Calculated properties

1. Zn₄MgO₅ (Imm2, #44), uniaxial [010] strain of +1.2%: r2SCAN computed bandgap 1.55 eV [lab value: Zn0.8Mg0.2O (alloy, wurtzite, P63mc): optical gap = 3.75 eV (film, 300 K, nominal composition, Mg fraction 0.1725 by EDX, Tauc plot of absorption)]
2. K2ReCl3Br3 (R3m): PBE computed bandgap 1.01 eV
3. IrAsI, sheet, biaxial in-plane strain ε = -1.5%: LDA computed bandgap 0.00 eV
4. Zr₂CaBaO₆ (Cmmm, #65): MS2 computed bandgap 3.40 eV
5. Sn₂S₃Se (P3m1, #156), under biaxial strain of +2% in the (0001) plane: HSE06@PBE computed bandgap 1.06 eV
6. Sn₄S₇Se (R3m, #160): BLYP computed bandgap 0.83 eV
7. Mg2ZnO3 (P3m1), -2.4% biaxial strain in the (0001) plane, other dimensions held: HSE06@PBE computed bandgap 3.97 eV
8. β-GaS (P6₃/mmc, #194), -2.25% equibiaxial strain in (0001), other strain components zero: GW (G₀W₀@PBE) computed bandgap 2.43 eV [lab value: unstrained GaS (P63/mmc): band gap = 2.5 eV]
9. Al₂BiLaO₆ (R32, #155): SCAN computed bandgap 2.91 eV
10. Ge2O3H2 (R-3): PBE0@PBE computed bandgap 6.83 eV
11. W₂Ta₃N₅ (Amm2, #38): PBEsol computed bandgap 0.00 eV
12. BiPSeTe2 (R3m): HSE06 (remark: doubtful: the step to a band edge, which was taken from another method's bands, may not hold here) computed bandgap 0.00 eV
13. Ge₂Sc₂S₅ (P3̄m1, #164): HSE06 computed bandgap 1.37 eV
14. InBi₃S₃Se₃ (R3m, #160), under biaxial strain of +1% in the (001) plane: PBE+D3(BJ) computed bandgap 0.39 eV
15. GaSe, sheet, +1.6% uniaxial strain along a shortest lattice vector: HSEsol computed bandgap 2.86 eV
16. AlGaN₂ (P3m1, #156), +1.5% uniaxial deformation along [0001], cell otherwise fixed: PBE computed bandgap 2.39 eV
17. SbTaCl₈ (P2, #3): HSE06@PBE computed bandgap 3.07 eV
18. In2SeS (P-6m2): PBE computed bandgap 0.53 eV
19. Ge₈SSe₇ (Pm, #6): rev-vdW-DF2 computed bandgap 0.68 eV
20. W3Mo5N8 (P-3m1), -1% uniaxial strain along [1-100]: r2SCAN computed bandgap 0.00 eV
21. CSi₂ (Cm, #8): PBE computed bandgap 0.00 eV
22. SnGe₃O₈ (Cmmm, #65), uniaxial [001] strain of -4.5%: r²SCAN+D3(BJ) computed bandgap 2.42 eV
23. GeSi7 (R3m), +2% biaxial strain in the (0001) plane: r2SCAN computed bandgap 0.59 eV
24. SnMoSe4 (P-6m2), +1.5% biaxial strain in the (0001) plane: rev-vdW-DF2 computed bandgap 0.00 eV
25. Mo₂Ti₂C₃ (R3m, #160), under biaxial strain of +2% in the (0001) plane: PBE computed bandgap 0.00 eV
26. TiWZr₂O₈ (Pm, #6): PBEsol computed bandgap 0.00 eV
27. NbWO₄ (Cmmm, #65), under biaxial strain of +1.5% in the (001) plane: rev-vdW-DF2 computed bandgap 0.00 eV
28. cotunnite (PbCl2) (Pnma), +2.25% biaxial strain in the (010) plane, other dimensions held: PBE0@PBE computed bandgap 5.50 eV [lab value: unstrained PbCl2 (orthorhombic, Pnma): band gap = 4.88 eV (298 K)]
29. CoFeCeGe₂ (I4̄m2, #119): PBE computed bandgap 0.00 eV
30. GeSiC₂ (P4̄m2, #115): r²SCAN0 computed bandgap 3.23 eV
31. AlNb₄Te₈ (F4̄3m, #216): optB88-vdW computed bandgap 0.00 eV
32. Ti₇ZrSi₈ (Pmmm, #47), +2% uniaxial deformation along [100], cell otherwise fixed: PBE computed bandgap 0.00 eV